Computed values

Within transition-state theory on RPBE//r2SCAN+rVV10, the reaction O-Mn(C5H5)* + NH3 → O-Mn(NH2)* + CpH (co-reactant's ligand exchange; following O-H* + MnCp2 → O-Mn(C5H5)* + CpH; the grafted Mn is bonded to one O and one OH of the surface) on α-cristobalite SiO2(101) with 4.9 single silanols per nm² (1.63 nm² cell) (remark: r2SCAN+rVV10 missed its lab check on barriers; the reference surface isn't in its lowest form) is found to have a log10 of the reaction rate per free site in s⁻¹ from the gas at 1 Torr and 200 °C of -4.9, a log10 of the reaction rate per free site in s⁻¹ from the gas at 1 Torr and 300 °C of -3.7, a log10 of the reaction rate per free site in s⁻¹ from the gas at 1 Torr and 400 °C of -2.8, a log10 of the surface reaction rate constant in s⁻¹, starting from the adsorbed state, at 100 °C of -0.5, a log10 of the surface reaction rate constant in s⁻¹, starting from the adsorbed state, at 200 °C of 2.1 and a log10 of the surface reaction rate constant in s⁻¹, starting from the adsorbed state, at 300 °C of 3.9.
The reaction O-SnCl3* + H2O → O-SnCl2(OH)* + HCl (co-reactant's ligand exchange; following O-H* + SnCl4 → O-SnCl3* + HCl; the grafted Sn is bonded to one O and one OH of the surface) on hydroxylated wurtzite ZnO(0001), OH_br density = 5.6 nm⁻² (br = bridging) (1.08 nm² surface cell) was studied in transition-state theory on rev-vdW-DF2//r2SCAN+rVV10 (remark: r2SCAN+rVV10 missed its lab check on barriers; a higher saddle may lie on the way; the barrier may be largely the molecule's release from another site; the polar slab has an unscreened field; the products lie above the transition state; the saddle may be that of another motion), where its log10 of the reaction rate per free site in s⁻¹ from the gas at 1 Torr and 300 °C equals 1.0, its log10 of the reaction rate per free site in s⁻¹ from the gas at 1 Torr and 400 °C equals 1.2, its log10 of the surface reaction rate constant in s⁻¹, starting from the adsorbed state, at 100 °C equals -4.5, its log10 of the surface reaction rate constant in s⁻¹, starting from the adsorbed state, at 200 °C equals -0.6, its log10 of the surface reaction rate constant in s⁻¹, starting from the adsorbed state, at 300 °C equals 2.0 and its log10 of the surface reaction rate constant in s⁻¹, starting from the adsorbed state, at 400 °C equals 3.8.
The etch step (*Ge)SiHCl2 + HCl(g) → *GeH + SiHCl3(g) (HCl breaking the last Si-Ge back bond) on H-Ge(111) surface with each top Ge atom singly terminated (1.25 nm² surface cell) was studied in transition-state theory on rev-vdW-DF2//r2SCAN+rVV10 (remark: r2SCAN+rVV10 missed its lab check on barriers), where its log10 of the reaction rate per free site in s⁻¹ from the gas phase at 1 Torr and 25 °C equals -17.4, its log10 of the reaction rate per free site in s⁻¹ from the gas phase at 1 Torr and 250 °C equals -8.8, its log10 of the reaction rate per free site in s⁻¹ from the gas phase at 1 Torr and 600 °C equals -4.0, its log10 k (k in s⁻¹, reaction from the adsorbed state, 25 °C) equals -12.2 and its log10 k (k in s⁻¹, reaction from the adsorbed state, 250 °C) equals -2.4.
The ligand transfer F* + SiI4 → I* + SiFI3, which hands I to a top Li atom (originally bonded to 5 F) on LiF(100) (1.18 nm² surface cell) was studied in transition-state theory on ωB97M-V//r2SCAN+rVV10 (remark: r2SCAN+rVV10 missed its lab check on barriers; the products lie above the transition state), where its log10 of the reaction rate per free site (s⁻¹) from the gas at 1 Torr and 150 °C equals -6.0, its log10 of the reaction rate per free site (s⁻¹) from the gas at 1 Torr and 250 °C equals -4.9, its log10 of the reaction rate per free site (s⁻¹) from the gas at 1 Torr and 350 °C equals -4.0, its log10 of the surface reaction rate constant in s⁻¹ at 150 °C, from the adsorbed state equals 1.0, its log10 of the surface reaction rate constant in s⁻¹ at 250 °C, from the adsorbed state equals 3.2 and its log10 of the surface reaction rate constant in s⁻¹ at 350 °C, from the adsorbed state equals 4.7.
Within transition-state theory on HSE06-D3(BJ)//r2SCAN+rVV10, the reaction SiH2(g) + CH3* → CH2(SiH3)* (insertion in a surface bond) at a surface Si atom on otherwise H-covered 3C-SiC(001)-2×1 (a neighbouring Si bears H, 1.52 nm² cell) (remark: not checked against measurements; a structure isn't fully relaxed) is found to have a log10 of the reaction rate per free site in s⁻¹ from the gas at 1 Torr and 1100 °C of 1.5, a log10 of the reaction rate per free site in s⁻¹ from the gas at 1 Torr and 1350 °C of 1.8 and a log10 of the reaction rate per free site in s⁻¹ from the gas at 1 Torr and 1600 °C of 2.0.
Within transition-state theory on r2SCAN+rVV10, the etch step CF4(g) → CF3 (on 2 Ti) + F (on 1 Ti) (CF4 breaking its C-F bond) on bare TiN(100) surface (1.16 nm² surface cell) (remark: not checked against measurements) is found to have a log10 of the reaction rate per free site (s⁻¹) from the gas at 1 Torr and 25 °C of -7.1, a log10 of the reaction rate per free site (s⁻¹) from the gas at 1 Torr and 250 °C of -2.6, a log10 of the reaction rate per free site (s⁻¹) from the gas at 1 Torr and 600 °C of 0.0, a log10 of the surface reaction rate constant in s⁻¹ at 25 °C, from the adsorbed state of -1.6, a log10 of the surface reaction rate constant in s⁻¹ at 250 °C, from the adsorbed state of 4.7 and a log10 of the surface reaction rate constant in s⁻¹ at 600 °C, from the adsorbed state of 8.1.
Within transition-state theory on RPBE//r2SCAN+rVV10, the reaction H2Se(g) → SeH* + H* (dissociative adsorption; SeH goes to the Ga atom and H to the As atom) at two bonded surface atoms (bare Ga and bare As) on bare GaAs(110) (1.35 nm² surface cell) (remark: r2SCAN+rVV10 missed its lab check on barriers) is found to have a log10 of the reaction rate per free site in s⁻¹ from the gas at 1 Torr and 400 °C of -1.6, a log10 of the reaction rate per free site in s⁻¹ from the gas at 1 Torr and 550 °C of -0.8, a log10 of the reaction rate per free site in s⁻¹ from the gas at 1 Torr and 700 °C of -0.3 and a log10 of the surface reaction rate constant in s⁻¹, starting from the adsorbed state, at 400 °C of 7.8.
Within transition-state theory on rev-vdW-DF2//r2SCAN+rVV10, the etch step (*Si)SiF3 + Br(g) → *Si• + SiBrF3(g) (Br• breaking the last Si-Si back bond; once the site has reacted with 2 F2) on Si(110) capped by a monolayer of F, one on each topmost Si (1.25 nm² surface cell) (remark: r2SCAN+rVV10 missed its lab check on barriers; a lower path may exist; semilocal DFT tends to lower or remove radicals' barriers; without the halogen atom's spin-orbit coupling) is found to have a log10 of the reaction rate per free site (s⁻¹) from the gas at 1 Torr and 25 °C of 1.7, a log10 of the reaction rate per free site (s⁻¹) from the gas at 1 Torr and 250 °C of 2.8 and a log10 of the reaction rate per free site (s⁻¹) from the gas at 1 Torr and 600 °C of 3.4.
The reaction O-Si(OEt)3* + H2O → O-Si(OH)(OEt)2* + EtOH (co-reactant's ligand exchange; following O-H* + Si(OEt)4 → O-Si(OEt)3* + EtOH; the grafted Si is bonded to two O of the surface) on hydroxylated monoclinic HfO2(-111) with 2.3 terminal and 2.3 bridging OH/nm² (1.31 nm² surface cell) was studied in transition-state theory on HSE06-D3(BJ)//r2SCAN+rVV10 (remark: r2SCAN+rVV10 missed its lab check on barriers; a higher saddle may lie on the way; the barrier may be largely the molecule's release from another site), where its log10 of the reaction rate per free site in s⁻¹ from the gas at 1 Torr and 300 °C equals -2.8, its log10 of the reaction rate per free site in s⁻¹ from the gas at 1 Torr and 400 °C equals -2.1, its log10 of the surface reaction rate constant in s⁻¹, starting from the adsorbed state, at 100 °C equals -10.3, its log10 of the surface reaction rate constant in s⁻¹, starting from the adsorbed state, at 200 °C equals -5.4, its log10 of the surface reaction rate constant in s⁻¹, starting from the adsorbed state, at 300 °C equals -2.2 and its log10 of the surface reaction rate constant in s⁻¹, starting from the adsorbed state, at 400 °C equals 0.0.
The reaction SiH2Cl2 → SiH2Cl* + Cl* (dissociative adsorption) on bare anatase TiO2(101) (1.16 nm² cell) was studied in transition-state theory on rev-vdW-DF2//r2SCAN+rVV10 (remark: r2SCAN+rVV10 missed its lab check on barriers; other bonds change too), where its log10 of the reaction rate per free site (s⁻¹) from the gas phase at 1 Torr and 200 °C equals 4.1, its log10 of the reaction rate per free site (s⁻¹) from the gas phase at 1 Torr and 300 °C equals 3.6, its log10 of the reaction rate per free site (s⁻¹) from the gas phase at 1 Torr and 400 °C equals 3.3, its base-10 logarithm of the forward reaction rate constant (s⁻¹) from the adsorbed complex at 100 °C equals 8.6, its base-10 logarithm of the forward reaction rate constant (s⁻¹) from the adsorbed complex at 200 °C equals 9.4 and its base-10 logarithm of the forward reaction rate constant (s⁻¹) from the adsorbed complex at 300 °C equals 9.9.
The etch step CH2F2(g) → CH2F (on 1 As) + F (on 1 Ga) (CH2F2 breaking its C-F bond) on bare (110) surface of In0.5Ga0.5As (1.46 nm² surface cell) was studied in transition-state theory on RPBE//r2SCAN+rVV10 (remark: not checked against measurements; the alloy is an ordered stand-in), where its log10 of the reaction rate per free site in s⁻¹ from the gas phase at 1 Torr and 25 °C equals -18.0, its log10 of the reaction rate per free site in s⁻¹ from the gas phase at 1 Torr and 250 °C equals -9.6 and its log10 of the reaction rate per free site in s⁻¹ from the gas phase at 1 Torr and 600 °C equals -4.9.
The reaction AsH3(g) → AsH2* + H* (dissociative adsorption; AsH2 goes to the Ga rest atom and H to the Ga adatom) at an adatom and the nearest rest atom (bare Ga and bare Ga) on GaN (0001) surface, 2×2, Ga adatoms, otherwise adsorbate-free (1.05 nm² surface cell) was studied in transition-state theory on rev-vdW-DF2//r2SCAN+rVV10 (remark: r2SCAN+rVV10 missed its lab check on barriers), where its log10 of the reaction rate per free site in s⁻¹ from the gas at 1 Torr and 700 °C equals 3.8, its log10 of the reaction rate per free site in s⁻¹ from the gas at 1 Torr and 900 °C equals 3.7, its log10 of the reaction rate per free site in s⁻¹ from the gas at 1 Torr and 1100 °C equals 3.6, its log10 of the surface reaction rate constant in s⁻¹, starting from the adsorbed state, at 700 °C equals 10.6, its log10 of the surface reaction rate constant in s⁻¹, starting from the adsorbed state, at 900 °C equals 11.0 and its log10 of the surface reaction rate constant in s⁻¹, starting from the adsorbed state, at 1100 °C equals 11.3.
The reaction N-Zr(C5H5)(NH2)2* + NH3 → N-Zr(NH2)3* + CpH (co-reactant's ligand exchange; following N-H* + ZrCp(NMe2)3 → N-Zr(C5H5)(NMe2)2* + HNMe2 and then N-Zr(C5H5)(NMe2)2* + NH3 → N-Zr(C5H5)(NH2)(NMe2)* + HNMe2 and then N-Zr(C5H5)(NH2)(NMe2)* + NH3 → N-Zr(C5H5)(NH2)2* + HNMe2; the grafted Zr is bonded to one NH of the surface) on (0001) surface of β-Si3N4 covered with NH2 (6.0 nm⁻²) and NH (6.0 nm⁻²) (1.50 nm² supercell) was studied in transition-state theory on HSE06-D3(BJ)//r2SCAN+rVV10 with a ωB97M-V cluster correction (remark: r2SCAN+rVV10 missed its lab check on barriers; a higher saddle may lie on the way), where its log10 of the reaction rate per free site (s⁻¹) from the gas phase at 1 Torr and 100 °C equals -16.7, its log10 of the reaction rate per free site (s⁻¹) from the gas phase at 1 Torr and 200 °C equals -12.5, its log10 of the reaction rate per free site (s⁻¹) from the gas phase at 1 Torr and 300 °C equals -9.8, its log10 of the reaction rate per free site (s⁻¹) from the gas phase at 1 Torr and 400 °C equals -7.9, its base-10 logarithm of the forward reaction rate constant (s⁻¹) from the adsorbed complex at 100 °C equals -13.9 and its base-10 logarithm of the forward reaction rate constant (s⁻¹) from the adsorbed complex at 200 °C equals -7.9.
The etch step SOCl2(g) → 2 Cl (each on 1 W) + SO (on 1 O) (SOCl2 breaking its S-Cl bond) on bare monoclinic WO3(001) (1.08 nm² cell) was studied in transition-state theory on ωB97M-V//r2SCAN+rVV10 (remark: not checked against measurements), where its log10 of the reaction rate per free site (s⁻¹) from the gas at 1 Torr and 25 °C equals -2.2, its log10 of the reaction rate per free site (s⁻¹) from the gas at 1 Torr and 250 °C equals -1.3, its log10 of the reaction rate per free site (s⁻¹) from the gas at 1 Torr and 600 °C equals -0.6, its log10 of the surface reaction rate constant in s⁻¹ at 25 °C, from the adsorbed state equals -0.5, its log10 of the surface reaction rate constant in s⁻¹ at 250 °C, from the adsorbed state equals 4.8 and its log10 of the surface reaction rate constant in s⁻¹ at 600 °C, from the adsorbed state equals 7.6.
The reaction Sb(CH3)3(g) → Sb(CH3)2* + CH3* (dissociative adsorption) at two atoms of one trimer (bare As and bare As) on bare InAs(111)B-(2×2) (1.92 nm² surface cell) was studied in transition-state theory on RPBE//r2SCAN+rVV10 (remark: r2SCAN+rVV10 missed its lab check on barriers), where its log10 of the reaction rate per free site in s⁻¹ from the gas at 1 Torr and 400 °C equals -17.2, its log10 of the reaction rate per free site in s⁻¹ from the gas at 1 Torr and 550 °C equals -13.3 and its log10 of the reaction rate per free site in s⁻¹ from the gas at 1 Torr and 700 °C equals -10.6.
Within transition-state theory on HSE06-D3(BJ)//r2SCAN+rVV10, the ligand transfer F* + CCl4 → Cl* + CFCl3, which hands Cl to a top Hf atom (originally bonded to 6 F) on HfF4(100) (1.52 nm² cell) (remark: r2SCAN+rVV10 missed its lab check on barriers) is found to have a log10 of the reaction rate per free site (s⁻¹) from the gas at 1 Torr and 150 °C of -0.5, a log10 of the reaction rate per free site (s⁻¹) from the gas at 1 Torr and 250 °C of -0.1, a log10 of the reaction rate per free site (s⁻¹) from the gas at 1 Torr and 350 °C of 0.2, a log10 of the surface reaction rate constant in s⁻¹ at 150 °C, from the adsorbed state of 7.0, a log10 of the surface reaction rate constant in s⁻¹ at 250 °C, from the adsorbed state of 8.1 and a log10 of the surface reaction rate constant in s⁻¹ at 350 °C, from the adsorbed state of 8.8.
The ligand transfer F* + SiI4 → I* + SiFI3, which hands I to a top La atom (originally bonded to 9 F) on LaF3(0001) (1.33 nm² cell) was studied in transition-state theory on HSE06-D3(BJ)//r2SCAN+rVV10 (remark: r2SCAN+rVV10 missed its lab check on barriers; other bonds change too), where its log10 of the reaction rate per free site (s⁻¹) from the gas at 1 Torr and 350 °C equals 4.1, its log10 of the surface reaction rate constant in s⁻¹ at 150 °C, from the adsorbed state equals 6.5, its log10 of the surface reaction rate constant in s⁻¹ at 250 °C, from the adsorbed state equals 7.6 and its log10 of the surface reaction rate constant in s⁻¹ at 350 °C, from the adsorbed state equals 8.4.
Within transition-state theory on r2SCAN+rVV10, the reaction Bi(CH3)3(g) → Bi(CH3)2* + CH3* (dissociative adsorption; Bi(CH3)2 goes to the In atom and CH3 to the P atom) at the two atoms of one dimer (bare In and bare P) on clean InP(001)-2×4 mixed-dimer model (2.77 nm² supercell) (remark: this method missed its lab check on barriers) is found to have a log10 of the reaction rate per free site (s⁻¹) from the gas phase at 1 Torr and 400 °C of -10.2, a log10 of the reaction rate per free site (s⁻¹) from the gas phase at 1 Torr and 550 °C of -7.9, a log10 of the reaction rate per free site (s⁻¹) from the gas phase at 1 Torr and 700 °C of -6.4, a base-10 logarithm of the forward reaction rate constant (s⁻¹) from the adsorbed complex at 400 °C of -3.1, a base-10 logarithm of the forward reaction rate constant (s⁻¹) from the adsorbed complex at 550 °C of -0.3 and a base-10 logarithm of the forward reaction rate constant (s⁻¹) from the adsorbed complex at 700 °C of 1.7.
The etch step F2(g) → F (on a further Ge) + F (on its neighbour Si and the site's own Ge), with the surface's Si-Ge (the named bond) parted (the first reaction of F2 near the Ge-Si back bond of (*Si)2(*SiF)GeF) on Si0.5Ge0.5(100)-(2×1) with one F per dimer atom (near the site: one Si atom starts bonded to Si at 2.35, Ge at 2.39, Ge at 2.40, Ge at 2.40 Å, 1.22 nm² cell) was studied in transition-state theory on HSE06-D3(BJ)//r2SCAN+rVV10 (remark: r2SCAN+rVV10 missed its lab check on barriers; another bond may react more easily; one random arrangement of the alloy), where its log10 of the reaction rate per free site (s⁻¹) from the gas at 1 Torr and 25 °C equals 1.0, its log10 of the reaction rate per free site (s⁻¹) from the gas at 1 Torr and 250 °C equals 1.9 and its log10 of the reaction rate per free site (s⁻¹) from the gas at 1 Torr and 600 °C equals 2.6.
Within transition-state theory on rev-vdW-DF2//r2SCAN+rVV10, the reaction NH2* + H2S → SH* + NH3 (surface group's replacement) on amorphous Si2N2O with 1.7 NH2, 3.4 OH and 3.4 NH per nm² (1.18 nm² cell) (remark: not checked against measurements; a higher saddle may lie on the way; its edge-sharing tetrahedra may be unusually reactive; one patch of a glass that a learned potential made) is found to have a log10 of the reaction rate per free site (s⁻¹) from the gas phase at 1 Torr and 100 °C of -1.4, a log10 of the reaction rate per free site (s⁻¹) from the gas phase at 1 Torr and 200 °C of -0.8, a log10 of the reaction rate per free site (s⁻¹) from the gas phase at 1 Torr and 300 °C of -0.4, a log10 of the reaction rate per free site (s⁻¹) from the gas phase at 1 Torr and 400 °C of -0.1, a base-10 logarithm of the forward reaction rate constant (s⁻¹) from the adsorbed complex at 100 °C of 3.7 and a base-10 logarithm of the forward reaction rate constant (s⁻¹) from the adsorbed complex at 200 °C of 5.3.
The reaction O-Sn(OMe)3* + H2O → O-Sn(OH)(OMe)2* + MeOH (co-reactant's ligand exchange; following O-H* + Sn(OMe)4 → O-Sn(OMe)3* + MeOH; the grafted Sn is bonded to two O of the surface) on hydroxylated bixbyite In2O3(111) surface with a bridging OH density of 3.4 nm⁻² (1.78 nm² surface cell) was studied in transition-state theory on HSE06-D3(BJ)//r2SCAN+rVV10 (remark: r2SCAN+rVV10 missed its lab check on barriers; the barrier may be largely the molecule's release from another site; the products lie above the transition state), where its log10 of the reaction rate per free site in s⁻¹ from the gas at 1 Torr and 300 °C equals 2.8, its log10 of the reaction rate per free site in s⁻¹ from the gas at 1 Torr and 400 °C equals 2.6, its log10 of the surface reaction rate constant in s⁻¹, starting from the adsorbed state, at 100 °C equals -0.9, its log10 of the surface reaction rate constant in s⁻¹, starting from the adsorbed state, at 200 °C equals 1.9, its log10 of the surface reaction rate constant in s⁻¹, starting from the adsorbed state, at 300 °C equals 3.7 and its log10 of the surface reaction rate constant in s⁻¹, starting from the adsorbed state, at 400 °C equals 4.9.
Within transition-state theory on HSE06-D3(BJ)//r2SCAN+rVV10, the reaction GaCl(g) + H* → GaHCl* (insertion in a surface bond) at a surface N atom on H-covered InN(000-1) (H on three top atoms in four, 1.30 nm² cell) (remark: not checked against measurements) is found to have a log10 of the reaction rate per free site in s⁻¹ from the gas at 1 Torr and 700 °C of 2.0, a log10 of the surface reaction rate constant in s⁻¹, starting from the adsorbed state, at 400 °C of -1.4, a log10 of the surface reaction rate constant in s⁻¹, starting from the adsorbed state, at 550 °C of 1.2 and a log10 of the surface reaction rate constant in s⁻¹, starting from the adsorbed state, at 700 °C of 3.0.
Within transition-state theory on rev-vdW-DF2//r2SCAN+rVV10, the ligand transfer F* + HCOOH → HCOO* + HF, which hands HCOO to a top Zr atom (originally bonded to 5 F and 3 O) on F-covered monoclinic ZrO2(-111), 18.0 F atoms/nm² (1.33 nm² surface cell) (remark: r2SCAN+rVV10 missed its lab check on barriers; the products lie above the transition state; the starting site has a lower form; the surface is metastable, as it has a lower form) is found to have a log10 of the reaction rate per free site (s⁻¹) from the gas at 1 Torr and 150 °C of 2.4, a log10 of the reaction rate per free site (s⁻¹) from the gas at 1 Torr and 250 °C of 2.0, a log10 of the reaction rate per free site (s⁻¹) from the gas at 1 Torr and 350 °C of 1.7, a log10 of the surface reaction rate constant in s⁻¹ at 150 °C, from the adsorbed state of 3.3, a log10 of the surface reaction rate constant in s⁻¹ at 250 °C, from the adsorbed state of 5.0 and a log10 of the surface reaction rate constant in s⁻¹ at 350 °C, from the adsorbed state of 6.1.
The reaction CoCp(CO)2 → Co(C5H5)(CO)* + CO* (dissociative adsorption) on Au(111) clean surface (1.16 nm² surface cell) was studied in transition-state theory on rev-vdW-DF2//r2SCAN+rVV10 (remark: r2SCAN+rVV10 missed its lab check on barriers), where its log10 of the reaction rate per free site in s⁻¹ from the gas at 1 Torr and 100 °C equals 0.2, its log10 of the reaction rate per free site in s⁻¹ from the gas at 1 Torr and 200 °C equals 0.3, its log10 of the reaction rate per free site in s⁻¹ from the gas at 1 Torr and 300 °C equals 0.4, its log10 of the reaction rate per free site in s⁻¹ from the gas at 1 Torr and 400 °C equals 0.4, its log10 of the surface reaction rate constant in s⁻¹, starting from the adsorbed state, at 100 °C equals 3.0 and its log10 of the surface reaction rate constant in s⁻¹, starting from the adsorbed state, at 200 °C equals 5.2.